DFT results

tetragonal BeNaAgSiSe4 [I-4, tetragonal], -0.8% uniaxial deformation along [110]
functional: DFT (r2SCAN)
calculated smallest direct gap: 2.177 eV

rhombohedral InAl4P4As [R3m, rhombohedral], -2% uniaxial deformation along [1-100]
functional: hybrid DFT (HSE06)
calculated smallest direct gap: 2.744 eV

monoclinic HgYOSe [C2, monoclinic], using the HgBiOSe cell parameters
functional: r2SCAN0
calculated smallest direct gap: 3.391 eV

orthorhombic ordered InP0.2As0.8 [Imm2, orthorhombic]
functional: hybrid DFT (HSE06)
calculated smallest direct gap: 0.549 eV

trigonal Mg2ZnS3 [P-3m1, trigonal]
functional: B3LYP
calculated smallest direct gap: 3.599 eV

Ruddlesden-Popper Ba2ZrO4, ε_biax = -4.5% in the (001) plane, all other strains zero
functional: mBJ
calculated smallest direct gap: 4.489 eV

rhombohedral Hg3Pb2Se5 [R3m, rhombohedral]
functional: hybrid DFT (HSE06)
calculated smallest direct gap: 0.620 eV

3R-molybdenum disulfide [R3m, rhombohedral], uniaxial [11-20] strain of +3%, laterally clamped
functional: B3LYP
calculated smallest direct gap: 2.455 eV

tetragonal Rb2Ca2SbBi [P4mm, tetragonal], -1.5% uniaxial deformation along [100]
functional: mTASK
calculated smallest direct gap: 3.377 eV

trigonal CaMg5P4 [P-3m1, trigonal], under biaxial strain of +1.6% in the (0001) plane
functional: PBEsol+D3
calculated smallest direct gap: 1.754 eV

3R-tungsten disulfide [R3m, rhombohedral], shear strain of +2.25% between the [11-20] and [0001] directions
functional: DD-RSH-CAM
calculated smallest direct gap: 2.500 eV
observed: unstrained WS2 (3R, R3m): smallest direct gap 2.06 eV (77 K, A exciton transition energy, exciton binding not added)

monoclinic Ag2VPO6 [C2/m, monoclinic]
functional: DFT-LDA
calculated smallest direct gap: 1.867 eV